At the transition-state theory on r²SCAN+rVV10 level, one N2 molecule in densified amorphous SiO2 (at one cell's bottleneck, in a ring of 8 Si and 8 O atoms, centred 1.66 Å from the nearest atom of the undisturbed glass, closest contact N to O 2.49 Å) (remark: not checked against measurements; the glass is a bond-switching model; uncertain by an order of magnitude or more; a real film may be far more permeable) shows a common logarithm of that cell's permeation coefficient in mol/(m s Pa) for a dilute gas at 25 °C of -45.9, a common logarithm of that cell's permeation coefficient in mol/(m s Pa) for a dilute gas at 200 °C of -34.7, a common logarithm of that cell's permeation coefficient in mol/(m s Pa) for a dilute gas at 400 °C of -28.9 and a common logarithm of that cell's permeation coefficient in mol/(m s Pa) for a dilute gas at 900 °C of -23.0.

According to transition-state theory on PBE0-D3(BJ) on r²SCAN+rVV10 geometries, one He atom in p-OSG (SiCOH) with 2 CH3 per 3 Si (cell composition Si27C18O45H54) (remark: not checked against measurements; the glass is a bond-switching model; may be far too high, as there is hardly a barrier; uncertain by an order of magnitude or more; a real film may be far more permeable; in some cells the top is approximate, as no saddle converged) has a dilute-gas permeability at 25 °C (log10 of the value in mol/(m s Pa), median of 5 cells) of -11.7, a dilute-gas permeability at 200 °C (log10 of the value in mol/(m s Pa), median of 5 cells) of -11.8 and a dilute-gas permeability at 400 °C (log10 of the value in mol/(m s Pa), median of 5 cells) of -11.7.

At the transition-state theory on r²SCAN+rVV10 level, one triplet O2 molecule in amorphous SiOCN with 11 at.% H (Si40O40N18C10H14 model) (at one cell's bottleneck, in a ring of 9 Si, 2 C, 4 N and 3 O atoms, centred 1.97 Å from the nearest atom of the undisturbed glass, closest contact O to H 2.37 Å) (remark: not checked against measurements; the glass is a bond-switching model; the search can miss sites where the gas takes an electron or reacts; uncertain by an order of magnitude or more; a real film may be far more permeable) shows a common logarithm of that cell's permeation coefficient in mol/(m s Pa) for a dilute gas at 25 °C of -28.2, a common logarithm of that cell's permeation coefficient in mol/(m s Pa) for a dilute gas at 200 °C of -23.3 and a common logarithm of that cell's permeation coefficient in mol/(m s Pa) for a dilute gas at 400 °C of -20.8.